{"formula": "Cd₂Sc₃InO₈", "sg": "R3̄m, #166", "xc": "r2SCAN", "static dielectric constant": 14}
{"formula": "Rb₂HOBr", "sg": "P2₁/m, #11", "case": "-1% uniaxial strain along [001]", "xc": "PBEsol+D3(BJ)", "calculated smallest direct gap [eV]": 3.402}
{"formula": "AlNbO4", "sg": "Pnc2", "case": "+2.4% uniaxial strain along [100], other dimensions held", "xc": "PBEsol", "energy relative to the unstrained cell [meV/atom]": 6.678, "uniaxial stress, positive in tension [GPa]": 8.724}
{"formula": "Cs₃TaSeTe₃", "sg": "R3m, #160", "xc": "PBEsol", "hole mass (harmonic mean over directions) [m_e]": 1.117, "elastic constant C11 [GPa]": 14.11, "elastic constant C12 [GPa]": 8.94, "elastic constant C13 [GPa]": 8.62, "elastic constant C33 [GPa]": 21.55}